Computed values

When InBi in P4/nmm ((100) in-plane biaxial strain of -2.4%) is calculated with MS0 (remark: doubtful), the DOS within ~0.2 eV of E$_F$ is 0.249 states/eV per atom, the average electron speed at the Fermi level is 6.938 10⁵ m/s and the E$_{strained}$ − E$_{unstrained}$ is 6.488 meV atom⁻¹.
When Fe$_2$Co$_3$Pt$_2$Ni in Amm2 is calculated with PET-OMat-S (machine-learned potential), the formation energy per atom is 0.0 eV/atom.
When Rb4IrO4 in C2/m is calculated with GGA-PBEsol, the average volume per atom is 21 Å^3/atom.
We ran DFT-LDA on MgGa in C2/m ([001] axis strained uniaxially by +1.6%) (remark: doubtful: the cells may differ in a second way, such as a distortion that only some of them made, so their differences needn't come from the stated change) and found that its DOS within ~0.2 eV of E$_F$ is 0.384 states/eV per atom and its average electron speed at the Fermi level is 10.20 10⁵ m/s.
We ran TM on Ni7Cd in Fm-3m and found that its DOS within ~0.2 eV of E$_F$ is 1.166 states/eV per atom, its near-E$_F$ spin polarization is -69.60 % and its largest local magnetic moment (spin contribution) is 0.629 μB.
When Sc2CuAgO4 in P-6m2 is calculated with MACE-MPA-0 (machine-learned potential), the bulk modulus B$_0$ is 124 GPa.
We ran GGA-PBEsol on ordered ZnP$_{0.5}$As$_{1.5}$ in Cmc2$_1$ and found that its harmonic mean of the directional hole effective masses is 0.119 mₑ.
When Ti$_2$TaMoRh$_2$ in P4mm is calculated with PET-OMat-S (machine-learned potential) (remark: without LO-TO splitting), the ω$_{max}$(Γ) is 244 cm-1.
We ran MACE-MPA-0 (machine-learned potential) on SrCu$_4$Ge$_3$ in P4/mmm and found that its C$_{11}$ is 143.4 GPa, its C$_{12}$ is 27.79 GPa, its C$_{13}$ is 56.61 GPa, its C$_{33}$ is 131.6 GPa and its C$_{44}$ is -3.22 GPa.
We ran CAM-B3LYP on C$_{10}$ZnMn$_2$O$_{10}$ in P$\bar{1}$ and found that its calculated minimum direct band gap is 7.231 eV.
We ran r²SCAN on TaPt6Pb in Amm2 and found that its DOS within ~0.4 eV of E$_F$ is 0.493 states/eV per atom and its energy difference ΔE with respect to the P4/mmm ordered configuration is 19.97 meV atom⁻¹.
When HfMoSi$_2$C$_4$ in P3m1 (keeping the TiMoSi$_2$C$_4$ lattice) is calculated with HISS, the DOS within ~0.2 eV of E$_F$ is 0.130 states/eV per atom.